Calculated properties

Task: estimate the HSE result for Na$_{3}$Ce$_{2}$C$_{4}$O$_{12}$F (space group P6$_{3}$/mmc).
Answer: calculated band gap 4.55 eV

Q: What does r2SCAN+rVV10 give for Pt$_{2}$TeSCl$_{4}$ (space group P1)?
A: The calculated band gap is 1.68 eV.